DFT results

- gaseous BMe(O2CH), name: (formato)(methyl)boron: ωB97M-V//ωB97X-D3(BJ) (remark: not checked against measurements) IE_ad 7.05 eV
- gaseous AsHCl2, name: dichloroarsine: ωB97M-V//ωB97X-D3(BJ) (remark: not checked against measurements) IE_ad 10.02 eV, adiabatic electron affinity EA_ad 1.72 eV, VDE of the anion 3.85 eV
- gaseous BBr3(SMe2), name: tribromo(dimethyl sulfide)boron: r2SCAN-D4//ωB97X-D3(BJ) (remark: not checked against measurements; DFT may falsely share the charge between the ion's pieces) adiabatic IP (cation fragments into a weakly bound complex) 8.63 eV
- gaseous VI, name: vanadium monoiodide: CCSD(T)//ωB97X-D3(BJ) (remark: not checked against measurements) IE_ad 7.15 eV
- gaseous PtCl4, name: platinum tetrachloride: r2SCAN-D4//ωB97X-D3(BJ) (remark: not checked against measurements; a ground state's spin is unsure) adiabatic ionization energy (AIE) including structural rearrangement of the cation 10.85 eV
- gaseous WSF, name: fluorosulfidotungsten: CCSD(T)//ωB97X-D3(BJ) (remark: not checked against measurements) IE_ad 8.47 eV, vertical electron affinity 1.91 eV
- gaseous Ti(SiH3)4, name: tetrakis(silyl)titanium: ωB97M-V//ωB97X-D3(BJ) (remark: not checked against measurements; unsure, as CCSD(T) disagrees) adiabatic ionization energy (AIE) including structural rearrangement of the cation 5.00 eV
- gaseous CF3CH2CF3, name: 1,1,1,3,3,3-hexafluoropropane: r2SCAN-D4//ωB97X-D3(BJ) IE_ad 12.20 eV
- gaseous PPhCl, name: chloro(phenyl)phosphorus: ωB97M-V//ωB97X-D3(BJ) (remark: not checked against measurements) IE_ad 7.41 eV
- gaseous AlBr2, name: aluminium dibromide: r2SCAN-D4//ωB97X-D3(BJ) IE_ad 7.68 eV
- gaseous FeOCl, name: chlorooxoiron: r2SCAN-D4//ωB97X-D3(BJ) (remark: not checked against measurements; the double hybrid and the other functionals disagree; a ground state's spin is unsure) IE_ad 9.92 eV
- gaseous CdCl2, name: cadmium dichloride: PBE0-D3(BJ)//ωB97X-D3(BJ) (remark: not checked against measurements) IE_ad 11.09 eV, vertical electron affinity 0.64 eV, adiabatic electron affinity EA_ad 1.53 eV, VDE of the anion 2.61 eV
- gaseous SiF4, name: silicon tetrafluoride: ωB97M-V//ωB97X-D3(BJ) (remark: unsure, as CCSD(T) disagrees) IE_ad 15.12 eV
- gaseous Ge(GeH3)Cl3, name: trichloro(germyl)germane: ωB97M-V//ωB97X-D3(BJ) (remark: not checked against measurements) IE_ad 9.81 eV, vertical electron affinity 0.15 eV, adiabatic electron affinity EA_ad 1.47 eV, VDE of the anion 3.30 eV
- gaseous CH3OC(O)CCH2: ωB97M-V//ωB97X-D3(BJ) (remark: not checked against measurements) adiabatic ionization energy (AIE) including structural rearrangement of the cation 8.04 eV
- gaseous HNO3, name: nitric acid: B2GP-PLYP-D3(BJ)//ωB97X-D3(BJ) (remark: not checked against measurements) adiabatic IP (cation fragments into a weakly bound complex) 10.91 eV, adiabatic electron affinity (anion strongly elongated) 0.73 eV, anion vertical detachment energy (anion greatly stretched) 2.87 eV